Calculated properties

When Ag4InLa (space group F-43m) is calculated with HSE06, the calculated band gap is 0.25 eV. We ran PBEsol on CaZnBr2 (space group R-3m) (on the lattice of CaHgBr2) and found that its calculated minimum direct band gap is 2.641 eV. When B4HfV (space group Pmmm) (m/n superlattice, m = 1, n = 1) is calculated with PET-OMat-S (machine-learned potential), the atomic volume is 9.0 Å^3/atom. We ran r²SCAN on Hg3Se2Te (space group C222) (remark: without LO-TO splitting) and found that its ω_max(Γ) is 163 cm-1. When zinc-blende CdTe (space group F-43m) (+1% biaxial strain in the (111) plane) is calculated with r²SCAN, the cell parameter a is 6.585 Å, the theoretical density is 5.585 g/cm^3, the avg. NN distance rNN is 2.844 Å, the d_min(Te–first shell) is 2.844 Å, the distance from Te to its farthest first-shell neighbor is 2.854 Å and the strain perpendicular to the (111) plane is -0.814 %. Measurements on unstrained CdTe (F-43m) find a density of 5.86 g/cm³ (300 K). Measurements on unstrained CdTe (sphalerite, F-43m) find a = 6.477 Å (298 K). We ran r2SCAN+D3(BJ) on TeS2 (space group C2) (+6.75% shear strain between [001] and [010]) (remark: doubtful: it relaxed to a cell whose proportions differ from the given one's by over 8%; without LO-TO splitting) and found that its ω_max(Γ) is 417 cm-1. We ran HSE06 on Pb3Si2 (space group R-3m) and found that its calculated band gap is 0.00 eV. We ran PBEsol on PtSiTi (space group F-43m) and found that its calculated minimum direct band gap is 1.736 eV.